First-principles data

crystal; system; theory; remark; BE(Hf 4f7/2) relative to E_vac of the surface prior to adsorption (single-line experimental calibration) [eV]
HfO2(-111) (monoclinic, hydroxylated, 2.3 terminal OH + 2.3 bridging OH + 2.3 H2O per nm²); "surface Hf atom (bonded to 6 O, and to N of the adsorbate; 1.9 Å below the adsorbate-free surface's top heavy atom) beside the adsorbed product of the step O-H* + Zr(NMe2)4 → O-Zr(NMe2)3* + HNMe2, coverage 0.76 per nm²"; HSE06 ΔSCF on r²SCAN+rVV10 geometries; "its lab check passed, but had no case like this; its calibration, in a metal, may not carry over; the product may have lower forms; less sure for a transition metal in a compound"; 21.14